At the harmonic transition-state theory on optB88-vdW//rev-vdW-DF2 level, the reaction chd* → cyclo[CH2CHCHCHCHCH]* + H* on Mo(110) precovered with 2.3 (Cp) per nm² (1.75 nm² cell, chd: 1,3-cyclohexadiene) (remark: the same calculation in rev-vdW-DF2 missed its lab check on clean surfaces' barriers; any barrier to entering the layer is left out; may be too fast, as any rise to the separated fragments isn't counted) shows a log10(reaction probability per collision from the gas) at 300 °C, site blocking by the layer ignored of 0.0.
At the harmonic transition-state theory on RPBE//rev-vdW-DF2 level, the reaction CH3CH2OH* → CH2CH2OH* + H* on Ir(111) precovered with 1.9 (EtCp) per nm² (1.61 nm² cell) (remark: any barrier to entering the layer is left out) shows a log10(reaction probability per collision from the gas) at 300 °C, site blocking by the layer ignored of -15.5.
At the harmonic transition-state theory on RPBE//rev-vdW-DF2 level, the reaction Si3H8* → SiH3SiH2* + SiH3* on Co/Si-terminated CoSi(100) precovered with 3.4 CH2CHCH2 per nm² (1.17 nm² cell) (remark: the barrier may be far too high, as the path may not begin at the reactant's lowest pose; the layer rearranges into a higher form than its reference, and a lower one may exist; a lower path, on which other bonds change too, may exist) shows a log10(reaction probability per collision from the gas) at 300 °C, site blocking by the layer ignored of -31.9.
According to harmonic transition-state theory on rev-vdW-DF2, the reaction Ru(Me-amd)2(CO)2* → Ru(CH3NC(CH3)NCH2)(Me-amd)(CO)2* + H* on Ru(10-15) precovered with 5.9 CO per nm² (1.69 nm² cell, Me-amd: N,N'-dimethylacetamidinate) (remark: this method missed its lab check on clean surfaces' barriers; any barrier to entering the layer is left out; may be too fast, as any rise to the separated fragments isn't counted) has a log10(reaction probability per collision from the gas) at 300 °C, site blocking by the layer ignored of 0.0.